Formula	Symmetry	Method	Result
Sc₅GaGe₂	I4/mcm, No. 140	DFT-r2SCAN	unsigned quadrupole coupling constant (QCC) of Ge 32.1 MHz; highest zero-field quadrupole resonance frequency of the Ge nuclei 5.23 MHz
La₂CuMnO₆	C2/m, No. 12	r2SCAN+U	unsigned quadrupole coupling constant (QCC) of Cu 113 MHz; highest zero-field quadrupole resonance frequency of the Cu nuclei 56.4 MHz; principal component of the electric field gradient at the manganese site -3.03 ×10²¹ V/m²; manganese electric field gradient (EFG) asymmetry parameter 0.18; unsigned quadrupole coupling constant (QCC) of Mn 24.2 MHz; highest zero-field quadrupole resonance frequency of the Mn nuclei 7.21 MHz
NaPb2GaBr6	R3	r2SCAN+rVV10	unsigned quadrupole coupling constant (QCC) of Ga 2.35 MHz; highest zero-field quadrupole resonance frequency of the Ga nuclei 1.18 MHz
Sr2Mg2Ga	C2/c	DFT-r2SCAN	unsigned quadrupole coupling constant (QCC) of Mg 4.74 MHz; highest zero-field quadrupole resonance frequency of the Mg nuclei 1.33 MHz; principal component of the electric field gradient at the gallium site -2.43 ×10²¹ V/m²; gallium electric field gradient (EFG) asymmetry parameter 0.19; unsigned quadrupole coupling constant (QCC) of Ga 10.1 MHz; highest zero-field quadrupole resonance frequency of the Ga nuclei 5.06 MHz
Sr2Cu2O5	Pbam	DFT-r2SCAN	unsigned quadrupole coupling constant (QCC) of Cu 47.6 MHz; highest zero-field quadrupole resonance frequency of the Cu nuclei 23.9 MHz
K₄NaCuO₂S	P4/mmm, No. 123	r2SCAN+rVV10	unsigned quadrupole coupling constant (QCC) of Na 10.9 MHz; highest zero-field quadrupole resonance frequency of the Na nuclei 5.43 MHz; principal component of the electric field gradient at the copper site -9.96 ×10²¹ V/m²; copper electric field gradient (EFG) asymmetry parameter 0.00; unsigned quadrupole coupling constant (QCC) of Cu 53.0 MHz; highest zero-field quadrupole resonance frequency of the Cu nuclei 26.5 MHz
NiVO₄	C2/m, No. 12	r2SCAN+U	unsigned quadrupole coupling constant (QCC) of V 3.91 MHz; highest zero-field quadrupole resonance frequency of the V nuclei 0.828 MHz
Rb₂In₂B₂P₄O₁₆(OH)₂	P1̄, No. 2	DFT-r2SCAN	unsigned quadrupole coupling constant (QCC) of In 42.5 MHz; highest zero-field quadrupole resonance frequency of the In nuclei 6.86 MHz; principal component of the electric field gradient at the hydrogen site 3.98 ×10²¹ V/m²; hydrogen electric field gradient (EFG) asymmetry parameter 0.13; unsigned quadrupole coupling constant (QCC) of H 0.275 MHz; highest zero-field quadrupole resonance frequency of the H nuclei 0.215 MHz
TlCdBr2Cl	P4/mmm	r2SCAN+rVV10	unsigned quadrupole coupling constant (QCC) of Br 161 MHz; highest zero-field quadrupole resonance frequency of the Br nuclei 80.8 MHz; principal component of the electric field gradient at the chlorine site 12.9 ×10²¹ V/m²; chlorine electric field gradient (EFG) asymmetry parameter 0.00; unsigned quadrupole coupling constant (QCC) of Cl 25.6 MHz; highest zero-field quadrupole resonance frequency of the Cl nuclei 12.8 MHz
potassium vanadyl phosphate (KVO(PO₄))	P2₁2₁2₁, No. 19	r2SCAN+U	unsigned quadrupole coupling constant (QCC) of V 8.14 MHz; highest zero-field quadrupole resonance frequency of the V nuclei 1.74 MHz; principal component of the electric field gradient at the phosphorus site 1.38 ×10²¹ V/m²; phosphorus electric field gradient (EFG) asymmetry parameter 0.18
CrNb2S6	C2/m	r2SCAN+rVV10	unsigned quadrupole coupling constant (QCC) of Nb 47.3 MHz; highest zero-field quadrupole resonance frequency of the Nb nuclei 7.84 MHz
AgCuVO4	I-4	r2SCAN+U	unsigned quadrupole coupling constant (QCC) of O 2.78 MHz; highest zero-field quadrupole resonance frequency of the O nuclei 0.736 MHz
MnCr₂TaO₈	Cmmm, No. 65	r2SCAN+U	unsigned quadrupole coupling constant (QCC) of Cr 17.4 MHz; highest zero-field quadrupole resonance frequency of the Cr nuclei 9.51 MHz; principal component of the electric field gradient at the tantalum site 25.3 ×10²¹ V/m²; tantalum electric field gradient (EFG) asymmetry parameter 0.10; unsigned quadrupole coupling constant (QCC) of Ta 1937 MHz; highest zero-field quadrupole resonance frequency of the Ta nuclei 415 MHz
Cd₂TeS	P4̄m2, No. 115	r2SCAN+rVV10	unsigned quadrupole coupling constant (QCC) of S 6.02 MHz; highest zero-field quadrupole resonance frequency of the S nuclei 3.01 MHz
CsCuHfTe₂S	Cmcm, No. 63	r2SCAN+rVV10	unsigned quadrupole coupling constant (QCC) of Cu 16.6 MHz; highest zero-field quadrupole resonance frequency of the Cu nuclei 8.94 MHz; principal component of the electric field gradient at the hafnium site -6.20 ×10²¹ V/m²; hafnium electric field gradient (EFG) asymmetry parameter 0.03; unsigned quadrupole coupling constant (QCC) of Hf 505 MHz; highest zero-field quadrupole resonance frequency of the Hf nuclei 108 MHz
BaCa₂RuO₅	Immm, No. 71	DFT-r2SCAN	unsigned quadrupole coupling constant (QCC) of Ca 2.40 MHz; highest zero-field quadrupole resonance frequency of the Ca nuclei 0.478 MHz; principal component of the electric field gradient at the ruthenium site -10.3 ×10²¹ V/m²; ruthenium electric field gradient (EFG) asymmetry parameter 0.39; unsigned quadrupole coupling constant (QCC) of Ru 114 MHz; highest zero-field quadrupole resonance frequency of the Ru nuclei 33.4 MHz
La₃ScIn₂	Ibam, No. 72	DFT-r2SCAN	unsigned quadrupole coupling constant (QCC) of In 35.5 MHz; highest zero-field quadrupole resonance frequency of the In nuclei 5.90 MHz
BiCuW₂O₈	P1̄, No. 2	DFT-r2SCAN	unsigned quadrupole coupling constant (QCC) of Cu 43.2 MHz; highest zero-field quadrupole resonance frequency of the Cu nuclei 22.4 MHz; principal component of the electric field gradient at the tungsten site 20.7 ×10²¹ V/m²; tungsten electric field gradient (EFG) asymmetry parameter 0.78
Li2ScSbSe4	P2/m	DFT-r2SCAN	unsigned quadrupole coupling constant (QCC) of Sb 24.7 MHz; highest zero-field quadrupole resonance frequency of the Sb nuclei 7.41 MHz
Ti₆CoZn	I4/mmm, No. 139	DFT-r2SCAN	unsigned quadrupole coupling constant (QCC) of Zn 3.68 MHz; highest zero-field quadrupole resonance frequency of the Zn nuclei 1.10 MHz
T-lanthanum cuprate	I4/mmm, No. 139	DFT-r2SCAN	unsigned quadrupole coupling constant (QCC) of Cu 47.7 MHz; highest zero-field quadrupole resonance frequency of the Cu nuclei 23.9 MHz
CuCo₂Br₆	C2/c, No. 15	r2SCAN+U+rVV10	unsigned quadrupole coupling constant (QCC) of Co 20.6 MHz; highest zero-field quadrupole resonance frequency of the Co nuclei 4.39 MHz
SrZrTaIr₂	I4̄m2, No. 119	DFT-r2SCAN	unsigned quadrupole coupling constant (QCC) of Zr 54.6 MHz; highest zero-field quadrupole resonance frequency of the Zr nuclei 16.4 MHz; principal component of the electric field gradient at the tantalum site 22.4 ×10²¹ V/m²; tantalum electric field gradient (EFG) asymmetry parameter 0.00; unsigned quadrupole coupling constant (QCC) of Ta 1720 MHz; highest zero-field quadrupole resonance frequency of the Ta nuclei 369 MHz
TaNb₃Mo	Cm, No. 8	DFT-r2SCAN	unsigned quadrupole coupling constant (QCC) of Mo 0.556 MHz; highest zero-field quadrupole resonance frequency of the Mo nuclei 0.166 MHz
K₂UMoO₆	I4/mmm, No. 139	r2SCAN+U	unsigned quadrupole coupling constant (QCC) of Mo 3.81 MHz; highest zero-field quadrupole resonance frequency of the Mo nuclei 1.14 MHz
Ca₂PdPt₃Si₄	P4̄m2, No. 115	DFT-r2SCAN	unsigned quadrupole coupling constant (QCC) of Pd 92.6 MHz; highest zero-field quadrupole resonance frequency of the Pd nuclei 27.8 MHz
RbRu(SO₄)₂	C2/m, No. 12	DFT-r2SCAN	unsigned quadrupole coupling constant (QCC) of Ru 183 MHz; highest zero-field quadrupole resonance frequency of the Ru nuclei 51.3 MHz; principal component of the electric field gradient at the sulfur site -2.56 ×10²¹ V/m²; sulfur electric field gradient (EFG) asymmetry parameter 0.10; unsigned quadrupole coupling constant (QCC) of S 4.30 MHz; highest zero-field quadrupole resonance frequency of the S nuclei 2.15 MHz
TaVSn	I4mm	DFT-r2SCAN	unsigned quadrupole coupling constant (QCC) of V 1.22 MHz; highest zero-field quadrupole resonance frequency of the V nuclei 0.260 MHz; principal component of the electric field gradient at the tin site -8.76 ×10²¹ V/m²; tin electric field gradient (EFG) asymmetry parameter 0.00
Ag₂MnGaS₄	I4̄, No. 82	DFT-r2SCAN	unsigned quadrupole coupling constant (QCC) of Ga 1.60 MHz; highest zero-field quadrupole resonance frequency of the Ga nuclei 0.798 MHz; principal component of the electric field gradient at the sulfur site 5.52 ×10²¹ V/m²; sulfur electric field gradient (EFG) asymmetry parameter 0.07; unsigned quadrupole coupling constant (QCC) of S 9.26 MHz; highest zero-field quadrupole resonance frequency of the S nuclei 4.63 MHz
TaNiPd₂	Pmmn, No. 59	DFT-r2SCAN	unsigned quadrupole coupling constant (QCC) of Ni 22.7 MHz; highest zero-field quadrupole resonance frequency of the Ni nuclei 11.8 MHz; principal component of the electric field gradient at the palladium site -1.92 ×10²¹ V/m²; palladium electric field gradient (EFG) asymmetry parameter 0.48; unsigned quadrupole coupling constant (QCC) of Pd 30.7 MHz; highest zero-field quadrupole resonance frequency of the Pd nuclei 8.85 MHz
LaCu₉Zn₂	I4₁/amd, No. 141	DFT-r2SCAN	unsigned quadrupole coupling constant (QCC) of Zn 7.05 MHz; highest zero-field quadrupole resonance frequency of the Zn nuclei 2.02 MHz
Mn₂Pt₉Al	P4/mmm, No. 123	DFT-r2SCAN	unsigned quadrupole coupling constant (QCC) of Al 0.714 MHz; highest zero-field quadrupole resonance frequency of the Al nuclei 0.214 MHz